WMo2Si6(001) slab (C222, #21), 6.6 Å film; WC; vacuum work function: 4.56 eV
TiTaSi4(110) slab (C2/m, #12), 3.4 Å film; WC; vacuum work function: 3.71 eV
TaV4(110) slab (C2/m, #12), 12.2 Å film; GGA-PBEsol; vacuum work function: 4.39 eV
ordered Ta0.5Nb0.5N(100) slab (Imm2, #44), 7.3 Å film; rev-vdW-DF2; vacuum work function: 4.48 eV